First-principles data

Within ωB97X-D3(BJ), the TS for the homogeneous vapor-phase exchange of ligands that converts MoO$_{2}$Br$_{2}$ and In(CH$_{3}$)$_{3}$ into MoO$_{2}$(CH$_{3}$)Br and In(CH$_{3}$)$_{2}$Br (singlet path) is found to have a Mo-Br distance (breaking bond) of 2.40 Å, a Mo-Br Mayer bond order (breaking bond) of 1.07, a In-C distance (breaking bond) of 2.21 Å, a In-C Mayer bond order (breaking bond) of 0.79, a Mo-C distance (forming bond) of 3.02 Å and a Mo-C Mayer bond order (forming bond) of 0.25.